DFT results

At the HSE06 ΔSCF on r2SCAN+rVV10 geometries level, an O atom (bonded to H and C, and to Hf of the surface; donating an H bond to O) of intact adsorbed MeOH on monoclinic HfO2(-111) hydroxylated to 2.3 bridged and 2.3 terminal OH groups/nm² (coverage 0.76 per nm²) (remark: its lab check passed, but had no case like this) shows an O 1s core ionization energy (relative to the vacuum level of the surface with no adsorbate, calibrated using one experimental peak) of 538.00 eV and a binding energy offset of the oxygen 1s photoemission peak from the substrate's own peak of 2.80 eV.
At the r2SCAN ΔSCF on r2SCAN+rVV10 geometries level, a surface O atom (bonded to Si, and to Hf of the adsorbate; 0.2 Å above the adsorbate-free surface's top heavy atom) beside the adsorbed product of the step O-Hf(MeCp)2(OMe)* + H2S → O-Hf(MeCp)2(SH)* + MeOH (earlier: Hf(MeCp)2Me(OMe) binds at O-H and loses Me as CH4) on α-cristobalite SiO2(101) with 4.9 single silanols per nm² (coverage 0.61 per nm²) (remark: its lab check passed, but had no case like this; the product may have lower forms) shows an O 1s core ionization energy (relative to the vacuum level of the surface with no adsorbate, calibrated using one experimental peak) of 536.39 eV, a binding energy offset of the oxygen 1s photoemission peak from the substrate's own peak of -1.58 eV, an initial-state contribution to the substrate-referenced oxygen 1s binding-energy shift of -0.76 eV and a final-state contribution to the O 1s core-level shift relative to the substrate peak of -0.82 eV.
According to PBEsol ΔSCF on r2SCAN+rVV10 geometries, a surface O atom (bonded to Ga, Zn and In, and to Mg of the adsorbate; 1.7 Å below the adsorbate-free surface's top heavy atom) beside intact adsorbed MgCp2 on bare amorphous InGaZnO4 (coverage 0.86 per nm²) (remark: its lab check passed, but had no case like this; one small patch, and a learned potential made the glass; partly dissociated, with a bond stretched by over 18%; at best metastable, as a reacted form is lower) has an O 1s core ionization energy (relative to the vacuum level of the surface with no adsorbate, calibrated using one experimental peak) of 536.24 eV and a binding energy offset of the oxygen 1s photoemission peak from the substrate's own peak of 0.15 eV.
According to HSE06 ΔSCF on r2SCAN+rVV10 geometries, a surface O atom (bonded to 3 Al, and to Zr of the adsorbate; 1.8 Å below the adsorbate-free surface's top heavy atom) beside intact adsorbed ZrCl4 on OH-terminated amorphous Al2O3 (7.2 OH nm⁻²) (coverage 0.90 per nm²) (remark: its lab check passed, but had no case like this; one small patch, and a learned potential made the glass; the surface is metastable, as it has a lower form; a bond of the surface opens) has an O 1s core ionization energy (relative to the vacuum level of the surface with no adsorbate, calibrated using one experimental peak) of 535.92 eV and a binding energy offset of the oxygen 1s photoemission peak from the substrate's own peak of -0.07 eV.
According to RPBE ΔSCF on r2SCAN+rVV10 geometries, an O atom (in CO; bonded to C) of reacted W(CO)6 (split into C5O5W (on Mo and O) and CO (on Mo)) on Mo(110)-(2×1) with 0.5 ML of O in threefold hollow sites (coverage 0.89 per nm²) (remark: its lab check passed, but had no case like this; other products may be lower) has an O 1s core-level binding energy relative to EF (calibrated against one experimental peak) of 531.20 eV.
According to r2SCAN ΔSCF on r2SCAN+rVV10 geometries, a surface O atom (bonded to 2 H and Zr; donating an H bond to S; 0.5 Å above the adsorbate-free surface's top heavy atom) beside reacted MeSH (split into CH3S (on Zr) and H (on O)) on hydroxylated monoclinic ZrO2(-111), with 4.5 bridging OH per nm² (coverage 0.75 per nm²) (remark: its lab check passed, but had no case like this; other products may be lower) has an O 1s core ionization energy (relative to the vacuum level of the surface with no adsorbate, calibrated using one experimental peak) of 537.84 eV, a binding energy offset of the oxygen 1s photoemission peak from the substrate's own peak of 3.18 eV, an initial-state contribution to the substrate-referenced oxygen 1s binding-energy shift of 1.60 eV and a final-state contribution to the O 1s core-level shift relative to the substrate peak of 1.58 eV.
According to RPBE ΔSCF on r2SCAN+rVV10 geometries, a surface O atom (bonded to Ru, and to C of the adsorbate; 0.8 Å above the adsorbate-free surface's top heavy atom) beside reacted PhSH (split into C6H5S (on O and Ru) and H (on Ru)) on Ru(0001) surface with a 1/4 ML p(2×2) oxygen adlayer in hcp hollow sites (coverage 0.99 per nm²) (remark: its lab check passed, but had no case like this; other products may be lower) has an O 1s core-level binding energy relative to EF (calibrated against one experimental peak) of 529.75 eV.